First-principles data

trigonal GaNaTe2 [P3m1, #156] by r2SCAN+rVV10 => density 4.63 g/cc, cohesive energy 2.80 eV/atom, N(EF) 0.157 per eV per atom
rhombohedral C2O2Ti3 [R-3m, #166] by r²SCAN => density 4.27 g/cc, energy above the convex hull of competing phases 141 meV per atom, cohesive energy 6.87 eV/atom, N(EF) 0.11 per eV per atom
orthorhombic GaReSi [Fdd2, #43] by r2SCAN+rVV10 => density 11.64 g/cc, energy above the convex hull of competing phases 139 meV per atom, cohesive energy 5.49 eV/atom
hexagonal CdIn2N2 [P6_3/mmc, #194] by r²SCAN => density 7.67 g/cc, cohesive energy 2.95 eV/atom, N(EF) 0.014 per eV per atom
hexagonal Be2LaPt3 [P6/mmm, #191] by GGA-PBEsol => density 13.42 g/cc, energy above the convex hull of competing phases -53 meV per atom, N(EF) 0.30 per eV per atom
rhombohedral BaF6Sn [R-3, #148] by r2SCAN+rVV10 => density 5.40 g/cc, energy above the convex hull of competing phases -121 meV per atom, cohesive energy 4.77 eV/atom
rhombohedral ordered Hf0.5Ti0.5O2 [R3, #146] by r²SCAN => density 6.77 g/cc, energy above the convex hull of competing phases 163 meV per atom, cohesive energy 7.15 eV/atom [expt.: Hf0.5Ti0.5O2 (Pbcn): density 7.21 g/cm³]
monoclinic AsBiTe3 [C2/m, #12] by r2SCAN+rVV10 => density 6.92 g/cc, cohesive energy 2.73 eV/atom
trigonal GeO8Se2 [P-3, #147] by r2SCAN+rVV10 => density 4.33 g/cc, energy above the convex hull of competing phases 96 meV per atom, cohesive energy 3.81 eV/atom
trigonal Ac2O3 [P-3m1, #164], non-spin-polarized by r²SCAN => density 9.09 g/cc, cohesive energy 6.71 eV/atom [expt.: Ac2O3 (hexagonal La2O3 type, P-3m1): density 9.19 g/cm³ (X-ray diffraction)]
Pt6Cu2B [P-62m] by r²SCAN => density 17.78 g/cc, energy above the convex hull of competing phases 99 meV per atom, cohesive energy 5.44 eV/atom, N(EF) 0.61 per eV per atom
ZnSiSe2 [Pnma] by r2SCAN+rVV10 => density 4.47 g/cc, energy above the convex hull of competing phases 115 meV per atom, cohesive energy 3.46 eV/atom
CaBe2Ge2-type Ir2NdSi2 by r²SCAN => density 11.32 g/cc, energy above the convex hull of competing phases 26 meV per atom, N(EF) 0.48 per eV per atom
orthorhombic N6TaW3 [Pmn2_1, #31] by r²SCAN => density 12.88 g/cc, energy above the convex hull of competing phases 69 meV per atom, cohesive energy 6.74 eV/atom, N(EF) 0.05 per eV per atom
orthorhombic BeN2Th [Pnma, #62] by r²SCAN => density 8.70 g/cc, energy above the convex hull of competing phases 55 meV per atom, cohesive energy 6.36 eV/atom [expt.: BeN2Th (hexagonal): density 9.464 g/cm³ (X-ray density)]
monoclinic Li9Na2O30RbSi12 [C2/m, #12] by r2SCAN+rVV10 => density 2.51 g/cc, cohesive energy 5.79 eV/atom
chalcopyrite AgAlTe2 by r2SCAN+rVV10 => density 5.36 g/cc, energy above the convex hull of competing phases -32 meV per atom, cohesive energy 3.38 eV/atom
rhombohedral AcB3O6 [R-3c, #167] by r2SCAN+rVV10 => density 4.85 g/cc, cohesive energy 6.93 eV/atom
monoclinic AlNbO4 [C2/m, #12] by r²SCAN => density 4.33 g/cc, energy above the convex hull of competing phases -27 meV per atom, cohesive energy 6.66 eV/atom
hexagonal Be4N7Nb4 [P6_3/m, #176] by r²SCAN => density 6.09 g/cc, energy above the convex hull of competing phases 104 meV per atom, cohesive energy 6.13 eV/atom
tetragonal Bi2OPr4 [I4/mmm, #139] by r2SCAN+rVV10 => density 8.28 g/cc, energy above the convex hull of competing phases 81 meV per atom, N(EF) 0.50 per eV per atom
monoclinic Cu2O3Pb [C2/m, #12] by r2SCAN+U+rVV10 => density 7.36 g/cc
orthorhombic CuHfInS4 [Imma, #74] by r2SCAN+rVV10 => density 5.66 g/cc, energy above the convex hull of competing phases 16 meV per atom, cohesive energy 4.80 eV/atom
monoclinic O28Sr11Ti8Y [Cm, #8] by r2SCAN+rVV10 => density 5.11 g/cc, energy above the convex hull of competing phases 14 meV per atom, cohesive energy 6.48 eV/atom, N(EF) 0.07 per eV per atom
orthorhombic Au3CuTa8 [Pmmm, #47] by r²SCAN => density 16.95 g/cc, energy above the convex hull of competing phases 32 meV per atom, N(EF) 0.56 per eV per atom
tetragonal Pr6Pt4Sn3 [I4/mcm, #140] by r²SCAN => density 9.37 g/cc, energy above the convex hull of competing phases 64 meV per atom, N(EF) 0.80 per eV per atom
trigonal AlH3NO4P [P3, #143] by r2SCAN+D4 => density 2.01 g/cc, energy above the convex hull of competing phases 30 meV per atom
CsNb4Si4Sb4 [Cmmm] by r2SCAN+rVV10 => density 5.69 g/cc, energy above the convex hull of competing phases 130 meV per atom, cohesive energy 4.90 eV/atom, N(EF) 0.45 per eV per atom
rhombohedral Ba3Po6Si2 [R-3c, #167] by r²SCAN => density 6.17 g/cc, energy above the convex hull of competing phases 43 meV per atom, cohesive energy 3.58 eV/atom
tetragonal As16Ge8SrZn7 [P-4, #81] by HSE => density 5.07 g/cc, energy above the convex hull of competing phases 82 meV per atom
trigonal Ni3O16Th9 [P-3m1, #164] by r²SCAN => density 10.02 g/cc, energy above the convex hull of competing phases 45 meV per atom, cohesive energy 7.64 eV/atom, N(EF) 0.12 per eV per atom
monoclinic Ba4KO5Rb [P2/m, #10] by r2SCAN+rVV10 => density 5.20 g/cc, energy above the convex hull of competing phases 29 meV per atom, cohesive energy 4.61 eV/atom